We ran r2SCAN meta-GGA on Ta4CS5 (C2/m) and found that its plasma frequency is 2.90 eV, its rms Fermi velocity is 5.94 ×10⁵ m/s, its resistivity times mean free path is 36.7 ×10⁻¹⁶ Ω m², its lowest plasma frequency is 0.64 eV, its highest plasma frequency is 4.79 eV and its resistivity times mean free path along best axis is 14.2 ×10⁻¹⁶ Ω m².
We ran r2SCAN meta-GGA on Co2Ni5Rh4 (C2/m) and found that its plasma frequency is 5.56 eV, its rms Fermi velocity is 4.20 ×10⁵ m/s, its resistivity times mean free path is 8.22 ×10⁻¹⁶ Ω m², its lowest plasma frequency is 4.42 eV, its highest plasma frequency is 6.69 eV and its resistivity times mean free path along best axis is 5.42 ×10⁻¹⁶ Ω m².
We ran r2SCAN meta-GGA on Sc2H (Pna2_1) and found that its plasma frequency is 2.41 eV, its rms Fermi velocity is 2.51 ×10⁵ m/s, its resistivity times mean free path is 22.5 ×10⁻¹⁶ Ω m², its lowest plasma frequency is 2.05 eV, its highest plasma frequency is 2.68 eV and its resistivity times mean free path along best axis is 16.2 ×10⁻¹⁶ Ω m².
When CaAl2Ge2 (P6_3/mmc) is calculated with r2SCAN meta-GGA, the plasma frequency is 1.44 eV, the rms Fermi velocity is 3.92 ×10⁵ m/s, the resistivity times mean free path is 100 ×10⁻¹⁶ Ω m², the lowest plasma frequency is 1.28 eV, the highest plasma frequency is 1.72 eV and the resistivity times mean free path along best axis is 73.6 ×10⁻¹⁶ Ω m².
When Mg2PdAg (Fm-3m) is calculated with r2SCAN meta-GGA, the plasma frequency is 8.27 eV, the rms Fermi velocity is 11.7 ×10⁵ m/s and the resistivity times mean free path is 8.59 ×10⁻¹⁶ Ω m².
We ran r2SCAN meta-GGA on Sc2IrPtGa4 (Amm2) and found that its plasma frequency is 4.43 eV, its rms Fermi velocity is 5.08 ×10⁵ m/s, its resistivity times mean free path is 13.6 ×10⁻¹⁶ Ω m², its lowest plasma frequency is 3.84 eV, its highest plasma frequency is 5.13 eV and its resistivity times mean free path along best axis is 10.3 ×10⁻¹⁶ Ω m².
When TiMnP (P-62m) is calculated with r2SCAN meta-GGA, the plasma frequency is 2.24 eV, the rms Fermi velocity is 2.33 ×10⁵ m/s, the resistivity times mean free path is 24.7 ×10⁻¹⁶ Ω m², the lowest plasma frequency is 1.99 eV, the highest plasma frequency is 2.66 eV and the resistivity times mean free path along best axis is 17.9 ×10⁻¹⁶ Ω m².
We ran r2SCAN+U+rVV10 on Ag3CrCl8 (C222) and found that its plasma frequency is 1.68 eV, its rms Fermi velocity is 2.19 ×10⁵ m/s, its resistivity times mean free path is 48.3 ×10⁻¹⁶ Ω m², its lowest plasma frequency is 0.27 eV, its highest plasma frequency is 2.09 eV and its resistivity times mean free path along best axis is 32.7 ×10⁻¹⁶ Ω m².
When Ba6PdPt2 (P-31m) is calculated with r2SCAN+rVV10, the plasma frequency is 2.43 eV, the rms Fermi velocity is 4.64 ×10⁵ m/s, the resistivity times mean free path is 40.1 ×10⁻¹⁶ Ω m², the lowest plasma frequency is 2.25 eV, the highest plasma frequency is 2.51 eV and the resistivity times mean free path along best axis is 39.2 ×10⁻¹⁶ Ω m².
We ran r2SCAN meta-GGA on ordered Ta0.8Nb0.2Ru (P4/mmm) and found that its plasma frequency is 4.75 eV, its rms Fermi velocity is 4.27 ×10⁵ m/s, its resistivity times mean free path is 10.4 ×10⁻¹⁶ Ω m², its lowest plasma frequency is 3.51 eV, its highest plasma frequency is 5.26 eV and its resistivity times mean free path along best axis is 8.83 ×10⁻¹⁶ Ω m².
We ran r2SCAN meta-GGA on LaSi3 (Cmcm) and found that its plasma frequency is 4.88 eV, its rms Fermi velocity is 7.44 ×10⁵ m/s, its resistivity times mean free path is 16.8 ×10⁻¹⁶ Ω m², its lowest plasma frequency is 1.82 eV, its highest plasma frequency is 6.10 eV and its resistivity times mean free path along best axis is 11.6 ×10⁻¹⁶ Ω m².
We ran r2SCAN meta-GGA on NiRuAs (F-43m) and found that its plasma frequency is 5.70 eV, its rms Fermi velocity is 6.18 ×10⁵ m/s and its resistivity times mean free path is 9.60 ×10⁻¹⁶ Ω m².